First-principles data

When Cu2ZrSeS2 (Cm) is calculated with PBEsol, the hole mass (harmonic mean over directions) is 0.527 m_e, the shear modulus (Hill average) is 23.16 GPa, the Young's modulus (Hill average) is 61.40 GPa, the highest zone-centre vibration of the computed cell is 352.5 cm⁻¹, the energy of mixing from Cu2ZrS3 and Cu2ZrSe3 in the C2/m structure is 1.474 meV/atom and the Poisson's ratio (Hill average) is 0.326. We ran PBEsol on Sr2LaYAg2Se6 (Cm, monoclinic) and found that its hole mass (harmonic mean over directions) is 0.324 m_e, its shear modulus (Hill average) is 24.98 GPa, its Young's modulus (Hill average) is 64.66 GPa, its Poisson's ratio (Hill average) is 0.294 and its longitudinal speed of sound in a polycrystal is 3.839 km/s. When ordered CdSe0.2Te0.8 (I-4m2, tetragonal) is calculated with PBEsol, the hole mass (harmonic mean over directions) is 0.141 m_e, the shear modulus (Hill average) is 14.28 GPa, the Young's modulus (Hill average) is 38.59 GPa, the elastic constant C11 is 66.87 GPa and the elastic constant C12 is 26.05 GPa. When CaPdTe (F-43m) is calculated with LAK, the hole mass (harmonic mean over directions) is 0.144 m_e.